DFT results

Calculations on RuNiPt2 (space group Fm-3m) with DFT (PBEsol) yield an atomic volume of 13.9 Å³/atom.
With HSE06 hybrid DFT, we obtain for Mo2Cr3Fe (space group R-3m) (+1.5% uniaxial strain along [11-20]) an atomic volume of 12.4 Å³/atom.